First-principles data

Q: What does r2SCAN meta-GGA give for AuPt<sub>3</sub>Hf<sub>2</sub> [P4mm, No. 99]?
A: The cell volume per atom is 17.4 Å³ per atom.

Q: What does r2SCAN meta-GGA give for inverse Heusler AlNiFe<sub>2</sub>?
A: The cell volume per atom is 11.6 Å³ per atom.

Q: What does r²SCAN+rVV10 give for Mg<sub>3</sub>Rb<sub>4</sub>Br<sub>10</sub> [I4/mmm, No. 139]?
A: The cell volume per atom is 31.1 Å³ per atom.

Q: What does r²SCAN+rVV10 give for Hg<sub>2</sub>I<sub>3</sub>Cl [Pmm2, No. 25]?
A: The cell volume per atom is 36.8 Å³ per atom.